First-principles data

According to DFT-r2SCAN, silver copper selenide(111) surface in C2/m (remark: perhaps lowered by a distortion) has a surface formation energy of 0.27 J m⁻². According to DFT-r2SCAN, the (10-10) surface of TaNb2Ga2C2 in P63/mmc has a surface formation energy of 1.74 J m⁻². At the DFT-r2SCAN level, 4H-barium metagermanate in P6_3/mmc shows a formation energy from the elements of -2.39 eV per atom. According to DFT-r2SCAN, GdZn7TiV15O48 in P1 has a bulk elastic modulus of 82 GPa. At the r²SCAN+rVV10 level, KNbTe2 in Cm shows a modulus of elasticity in shear of 25 GPa and an elastic modulus of 63 GPa. At the r²SCAN+U level, Ca16YCu31O64 in P-1 shows a density of 4.99 g/cm³ and an energy relative to the most stable decomposition products of 17 meV/atom. At the r²SCAN+rVV10 level, CsCu2Sb in C2/m shows an atomic volume of 29.5 Å³/atom. At the DFT-r2SCAN level, Zr2InN(10-10) surface in P6_3/mmc shows a surface formation energy of 1.47 J m⁻². According to DFT-r2SCAN, Na2TbAu2Te4 in C2/m has a density of 6.88 g/cm³, an energy relative to the most stable decomposition products of 66 meV/atom and a total density of states (TDOS) at EF of 0.21 per eV per atom. At the DFT-r2SCAN level, TaW3B4(112) surface in Cm (remark: on the TaWB2 side of (112), with the saddle 0.12 eV below the gas) shows a r2SCAN E_act for surface dissociation of NH3 (gas-phase initial state) of 0.00 eV. According to DFT-r2SCAN, Fe2AlB2 in Pbam has a formation energy from the elements of -0.32 eV per atom. At the a learned potential, on a structure that the potential relaxed and DFT didn't level, KZr2Nb2Ge2O in P4/nmm shows an equilibrium volume V0 from ML force field relaxation only (no DFT relaxation) of 18.64 Å³/atom, an E_f (MLIP energy and geometry, not DFT-relaxed) of -1.104 eV per atom and a ΔE_MLIP vs. competing phases (MLIP-relaxed, not DFT-relaxed) of 120 meV/atom.